Calculated properties

* rhombohedral In3Se4 (indium selenide) [R-3m, #166], compare: mixture: LDA against the same mixture relaxed again energy above the competing phase assemblage in the local-density approximation -16 meV/atom
* orthorhombic MnFe2Ge3 (manganese iron germanide) [Cmmm, #65], compare: mixture: LDA against the same mixture relaxed again energy above the competing phase assemblage in the local-density approximation -149 meV/atom